Calculated properties

Q: What does DFT-r2SCAN give for the (100) surface of Cr8O21 (P-1) (on: anion)?
A: The H adsorption energy at an anion site is -1.06 eV.

Task: estimate the r2SCAN+U result for a (112̄0)-oriented surface of MnTiO₃ (manganese titanium oxide) (R3c, rhombohedral).
Answer: H adsorption energy at an anion site -0.02 eV

Q: What does DFT-r2SCAN give for the (111) surface of Sr2CeO4 (Pbam)?
A: The H adsorption energy at an anion site is -0.38 eV.

Q: What does r2SCAN+U give for the (001) surface of CaV4O9 (P4/n)?
A: The H adsorption energy at an anion site is 0.07 eV.

Q: What does r2SCAN+U give for a (112̄0)-oriented surface of La₇Mo₇O₃₀ (lanthanum molybdenum oxide) (R3̄, rhombohedral)?
A: The H adsorption energy at an anion site is -0.48 eV.

Q: What does DFT-r2SCAN give for a (010)-oriented surface of ferberite (FeWO₄)?
A: The H adsorption energy at an anion site is 0.52 eV.

Q: What does r2SCAN+U give for a (100)-oriented surface of monoclinic Gd₂MoO₆ (on: anion)?
A: The H adsorption energy at an anion site is -0.41 eV.

Task: estimate the r2SCAN+U result for a (010)-oriented surface of YMnW₂O₈ (yttrium manganese tungsten oxide) (P1̄, triclinic).
Answer: H adsorption energy at an anion site 0.14 eV